Calculated properties

- ordered Sr0.5Ca0.5F2 in R-3m, No. 166, Sr interstitial (Sr_i), in the growth limit that most favours this defect: r²SCAN with HSE06 band edges (remark: further charges may be stable) formation energy with the Fermi level at midgap -2.21 eV
- SrHfO3 in Pnma, Al on Hf's site, in the growth that favours it most: r²SCAN with HSE06 band edges formation energy with the Fermi level at midgap -0.13 eV
- GaVO4 in C2/m, No. 12, Mg-for-Ga substitution (Mg_Ga), in the growth limit that most favours this defect: r²SCAN with HSE06 band edges (remark: further charges may be stable) formation energy with the Fermi level at midgap 1.10 eV
- CuNb3O8 in P21/c, No. 14, Mg-for-Cu substitution (Mg_Cu), in the growth limit that most favours this defect: r²SCAN with HSE06 band edges (remark: further charges may be stable) formation energy with the Fermi level at midgap 0.46 eV
- TiSnO4 in I41md, No. 109, Cl-for-O substitution (Cl_O), 8b position, fractional coordinates 0, 0.2, 0.24, optimal growth conditions for forming the defect: r²SCAN with HSE06 band edges (remark: further charges may be stable) formation energy with the Fermi level at midgap 1.07 eV
- Ag6Mo10O33 in P-1, No. 2, Nb-for-Mo substitution (Nb_Mo), Wyckoff position 2i (0.18, -0.0, 0.68), chemical potentials set by the decomposition products: r²SCAN with HSE06 band edges (remark: further charges may be stable) formation energy with the Fermi level at midgap 0.93 eV
- MgGa4O7 in C2/c, No. 15, Mg on the Ga site (Mg_Ga), 8f position, fractional coordinates 0.12, 0.44, 0.71, synthesis conditions most favouring the defect: r²SCAN with HSE06 band edges formation energy with the Fermi level at midgap 1.53 eV
- cubic BaZrO3 in Pm-3m, No. 221, Nb-for-Zr substitution (Nb_Zr), in the growth limit that most favours this defect: r²SCAN with HSE06 band edges (remark: further charges may be stable) formation energy with the Fermi level at midgap -1.40 eV
- tetragonal scheelite LuNbO4, Cl-for-O substitution (Cl_O), in the growth limit that most favours this defect: r²SCAN with HSE06 band edges formation energy with the Fermi level at midgap 1.15 eV
- NaHf2(AsO4)3 in R-3c, Al on Hf's site, in the growth that favours it most: r²SCAN with HSE06 band edges (remark: further charges may be stable) formation energy with the Fermi level at midgap 0.55 eV
- La6MoO12 in R-3, interstitial Mo, in the growth that favours it most: r²SCAN with HSE06 band edges (remark: further charges may be stable) formation energy with the Fermi level at midgap -1.01 eV
- R-Nb2O5, W-for-Nb substitution (W_Nb), in the growth limit that most favours this defect: r²SCAN with HSE06 band edges (remark: further charges may be stable) formation energy with the Fermi level at midgap -0.52 eV
- Ca2Al2Sn2O9 in Pbcn, No. 60, Sn on the Al site (Sn_Al), in the growth limit that most favours this defect: r²SCAN with HSE06 band edges (remark: further charges may be stable) formation energy with the Fermi level at midgap 0.31 eV
- BaBi2B4O10 in P21/c, V on Bi's site, site 4e at 0.27 0.65 0.63, in the growth that favours it most: r²SCAN with HSE06 band edges formation energy with the Fermi level at midgap 1.68 eV
- ZrCuSiAs-type LaZnAsO, N-for-O substitution (N_O), in the growth limit that most favours this defect: r²SCAN with HSE06 band edges formation energy with the Fermi level at midgap 0.67 eV
- YOF in Pnma, No. 62, Hf-for-Y substitution (Hf_Y), in the growth limit that most favours this defect: r²SCAN with HSE06 band edges (remark: further charges may be stable) formation energy with the Fermi level at midgap -0.49 eV